DFT results

crystal; space group; system; functional; remark; lowest eigenvalue of the elastic dipole tensor in charge state -1, with the Fermi level at the VBM (positive for lattice expansion) [eV]; middle of the three eigenvalues of the elastic dipole P, charge state q = -1, Fermi level pinned at the VBM, P > 0 for expansion [eV]; P_max(q = -1, EF = E_VBM), largest eigenvalue of the elastic dipole tensor (positive = expansion) [eV]
cubic Y2O3; Ia-3; Hf on Y's site, in its lowest form at each charge; hybrid DFT (HSE06); not checked against measurements; -4.4; 0.6; 3.0